* amorphous InGaZnO4 of low density (4.75 g/cm³), O atom (bonded to 1 In, 2 Ga and 1 Zn; 3.33 Å from the defect) at interstitial H (charge -1; as H on metal; nearest metals In at 1.8 Å, Ga at 3.0 Å, Ga at 3.0 Å, In at 3.0 Å and Zn at 3.1 Å): LAK on r²SCAN geometries (remark: such values missed their lab check; a learned potential made the glass; usually not the lowest form at this charge) quadrupole coupling C_Q of ¹⁷O -3.16 MHz